When a C atom (in C9H21O3Ti; bonded to H, O and 2 C; one of 3 alike) of the adsorbed product of the step O-H* + Ti(OiPr)4 → O-Ti(OiPr)3* + iPrOH on surface-hydroxylated m-HfO2(-111) (2.3 OH_t and 2.3 OH_br per nm²) (coverage 0.76 per nm²) is calculated with r2SCAN ΔSCF on r2SCAN+rVV10 geometries (remark: its lab check passed, but had no case like this; the product may have lower forms), the C 1s BE (vs. E_vac of the adsorbate-free surface, one-point calibration to experiment) is 291.48 eV.

We ran RPBE ΔSCF on r2SCAN+rVV10 geometries on a C atom (bonded to O and W, and to Ni of the surface; one of 2 alike) of intact adsorbed W(CO)6 on bare (110) face of NiAl (coverage 1.08 per nm²) (remark: its lab check passed, but had no case like this; at best metastable, as a reacted form is lower) and found that its C 1s core-electron binding energy (CEBE) from EF on a scale anchored to one measured line is 285.35 eV.

We ran PBEsol ΔSCF on r2SCAN+rVV10 geometries on a C atom (bonded to H and 2 C) of gaseous 4-methylamino-3-penten-2-one (Hacnac) (isolated molecule) and found that its C 1s binding energy (referenced to the vacuum level, calibrated to one measured line) is 289.44 eV and its C 1s CLS relative to C coordinated to 4 H in an isolated CH4 molecule is -1.40 eV.

When a C atom (bonded to 3 H and Al; one of 2 alike) of intact adsorbed AlMe3 on bare (10-10) face of AlN (coverage 1.08 per nm²) is calculated with r2SCAN ΔSCF on r2SCAN+rVV10 geometries (remark: its lab check passed, but had no case like this; at best metastable, as a reacted form is lower), the C 1s BE (vs. E_vac of the adsorbate-free surface, one-point calibration to experiment) is 287.91 eV.

We ran PBEsol ΔSCF on r2SCAN+rVV10 geometries on a C atom (in C7H13N2Zr; bonded to H, 2 C and Zr; one of 5 alike) of the adsorbed product of the step O-Zr(C5H5)(NMe2)2* + NH3 → O-Zr(C5H5)(NH2)(NMe2)* + HNMe2 (earlier: ZrCp(NMe2)3 binds at O-H and loses NMe2 as HNMe2) on silanol-terminated SiO2 (α-cristobalite, (101) face) with 4.9 single ≡Si–OH sites per nm² (coverage 0.61 per nm²) (remark: its lab check passed, but had no case like this; the product may have lower forms) and found that its C 1s BE (vs. E_vac of the adsorbate-free surface, one-point calibration to experiment) is 290.26 eV.

We ran PBEsol ΔSCF on r2SCAN+rVV10 geometries on a C atom (in C7H10Pt; bonded to H and 2 C, and to 2 Co of the surface) of reacted Pt(MeCp)Me3 (split into C7H10Pt (on Co) and 2 × CH3 (on Co)) on bare Co(0001) (coverage 1.19 per nm²) (remark: its lab check passed, but had no case like this; other products may be lower) and found that its C 1s core-electron binding energy (CEBE) from EF on a scale anchored to one measured line is 284.39 eV.

We ran HSE06 ΔSCF on r2SCAN+rVV10 geometries on a C atom (in a molecule with no bond to the surface; bonded to H and 2 C; one of 5 alike) of intact adsorbed PhSH on amorphous Al2O3 with 7.2 OH per nm² (coverage 0.90 per nm²) (remark: its lab check passed, but had no case like this; one small patch, and a learned potential made the glass; the surface is metastable, as it has a lower form) and found that its C 1s BE (vs. E_vac of the adsorbate-free surface, one-point calibration to experiment) is 290.14 eV.

We ran RPBE ΔSCF on r2SCAN+rVV10 geometries on a C atom (bonded to 2 H, O and C; one of 4 alike) of intact adsorbed Si(OEt)4 on bare Mo(110) surface (coverage 0.89 per nm²) (remark: its lab check passed, but had no case like this; partly dissociated, with a bond stretched by over 18%) and found that its C 1s core-electron binding energy (CEBE) from EF on a scale anchored to one measured line is 286.36 eV.